1. lanthanum zirconate (La2Zr2O7) (C2/m), at the lattice parameters of Y2Zr2O7: TASK theoretical E_gap 5.8 eV